## CdPb2SSe2 (Cmc21)
PET-MAD-S 1.6 (machine-learned potential) results
K_0: 22 GPa